Simulation summary

GeSe in the amorphous state, reaction Ge-Se + CH3OH → Ge-OCH3 + H-Se of one molecule with one Ge-Se bond, single 2.36 Å bond picked for low TS energy, attacked Ge 4-fold coordinated by Se, leaving Se 2-fold coordinated by Ge, bond angle at that Se 97°
functional: transition-state theory on r2SCAN+rVV10
remark: not checked against measurements; a learned potential made the glass; a higher saddle may lie on the way; no tunnelling or back reaction
log10 of the pre-exponential factor in s⁻¹ at 900 °C, including the zero-point contribution: 12.8

amorphous hydrogenated silicon with 10 at.% hydrogen content (simulated as H$_{12}$Si$_{108}$), reaction Si-Si + HCl → Si-Cl + H-Si of one molecule with one Si-Si bond, cleaving one typical 2.41 Å bond, attacked Si 4-fold and leaving Si 4-fold coordinated by Si, angles to the bond at the leaving atom 90°, 107° and 118°
functional: transition-state theory on r2SCAN+rVV10
remark: not checked against measurements; a learned potential made the glass; other bonds change too; the highest of 2 saddles; no tunnelling or back reaction
log10 of the pre-exponential factor in s⁻¹ at 25 °C, including the zero-point contribution: 13.9
log10 of the rate constant in s⁻¹ from the pre-reaction complex at 400 °C: 12.0
log10 of the pre-exponential factor in s⁻¹ at 400 °C, including the zero-point contribution: 13.5
log10 of the rate constant in s⁻¹ from the pre-reaction complex at 900 °C: 12.5
log10 of the pre-exponential factor in s⁻¹ at 900 °C, including the zero-point contribution: 13.4

SiO$_2$ glass with six Si atoms per OH group (represented by Si$_{36}$O$_{75}$H$_6$), reaction Si-OH + HBr → Si-Br + H2O of one molecule with one Si-OH bond, at one 1.62 Å bond selected for low product energy, attacked Si coordinated by 4 O, leaving O by 1 H and 1 Si, Si–O–H angle 118°
functional: transition-state theory on r2SCAN+rVV10
remark: not checked against measurements; the glass is a bond-switching model; rough, as the saddle's unstable mode wasn't resolved; no tunnelling or back reaction
log10 of the pre-exponential factor in s⁻¹ at 900 °C, including the zero-point contribution: 10.7

Si$_{40}$O$_{70}$ model of amorphous SiOₓ with x = 1.75, reaction Si-O + HCl → Si-Cl + H-O of one molecule with one Si-O bond, a 1.62 Å bond chosen as representative, in a 156° Si–O–Si bridge, with 3 O and 1 Si on the attacked Si and 2 Si on the leaving O
functional: transition-state theory on r2SCAN+rVV10
remark: not checked against measurements; the glass is a bond-switching model; rough, as the saddle's unstable mode wasn't resolved; no tunnelling or back reaction
log10 of the pre-exponential factor in s⁻¹ at 900 °C, including the zero-point contribution: 12.5

silicon-rich amorphous SiN:H containing 13 at.% hydrogen (modeled as Si$_{52}$N$_{56}$H$_{16}$), reaction Si-H + NH3 → Si-NH2 + H2 of one molecule with one Si-H bond, at one 1.48 Å bond picked as typical, with the attacked Si bonded to H at 1.48, N at 1.75, N at 1.76 and Si at 2.25 Å, and the leaving H to 1 Si
functional: transition-state theory on r2SCAN+rVV10
remark: not checked against measurements; the glass is a bond-switching model; no tunnelling or back reaction
log10 of the pre-exponential factor in s⁻¹ at 25 °C, including the zero-point contribution: 14.4
log10 of the rate constant in s⁻¹ from the pre-reaction complex at 400 °C: 0.1
log₁₀ k$_{eff}$ (effective rate per bond in s⁻¹, equilibrium with 1 bar gas, 400 °C): -5.1
log10 of the pre-exponential factor in s⁻¹ at 400 °C, including the zero-point contribution: 13.0
log10 of the rate constant in s⁻¹ from the pre-reaction complex at 900 °C: 5.1
log₁₀ k$_{eff}$ (effective rate per bond in s⁻¹, equilibrium with 1 bar gas, 900 °C): -0.9

amorphous Zn2SiO4, reaction Si-O + H2 → Si-H + H-O of one molecule with one Si-O bond, at one 1.61 Å bond picked as typical, with the attacked Si bonded to 4 O, and the leaving O to 1 Si and 2 Zn at angles of 118° and 148° to the bond
functional: transition-state theory on r2SCAN+rVV10
remark: not checked against measurements; a learned potential made the glass; other bonds change too; reducing the cations instead may be far more favourable; the highest of 2 saddles; rough, as the saddle's unstable mode wasn't resolved; the attacked bond doesn't fully break; a higher saddle may lie on the way; no tunnelling or back reaction
log10 of the pre-exponential factor in s⁻¹ at 25 °C, including the zero-point contribution: 10.4
log10 of the pre-exponential factor in s⁻¹ at 400 °C, including the zero-point contribution: 11.1
log10 of the pre-exponential factor in s⁻¹ at 900 °C, including the zero-point contribution: 11.2

Hf$_2$Si$_2$O$_5$N$_2$ in the amorphous state, reaction Hf-O + H2 → Hf-H + H-O of one molecule with one Hf-O bond, at one representative 2.17 Å Hf–O bond, attacked Hf coordinated by 6 O and 1 N, leaving O by 1 Si and 2 Hf at 98° and 121° to that bond
functional: transition-state theory on r2SCAN+rVV10
remark: not checked against measurements; a learned potential made the glass; other bonds change too; includes the molecule's move from another atom, where it may react more easily; the attacked bond doesn't fully break; no tunnelling or back reaction
log10 of the pre-exponential factor in s⁻¹ at 25 °C, including the zero-point contribution: 13.4
log10 of the pre-exponential factor in s⁻¹ at 400 °C, including the zero-point contribution: 13.0
log10 of the pre-exponential factor in s⁻¹ at 900 °C, including the zero-point contribution: 12.8

amorphous CaMgSi2O6, reaction Ca-O + H2 → Ca-H + H-O of one molecule with one Ca-O bond, at one 2.33 Å bond picked as typical, with the attacked Ca bonded to 8 O, and the leaving O to 1 Si, 1 Mg and 2 Ca at angles of 84°, 91° and 140° to the bond
functional: transition-state theory on r2SCAN+rVV10
remark: not checked against measurements; a learned potential made the glass; other bonds change too; includes the molecule's move from another atom, where it may react more easily; rough, as the saddle's unstable mode wasn't resolved; no tunnelling or back reaction
log10 of the pre-exponential factor in s⁻¹ at 25 °C, including the zero-point contribution: 13.2
log10 of the pre-exponential factor in s⁻¹ at 400 °C, including the zero-point contribution: 12.9
log10 of the pre-exponential factor in s⁻¹ at 900 °C, including the zero-point contribution: 12.6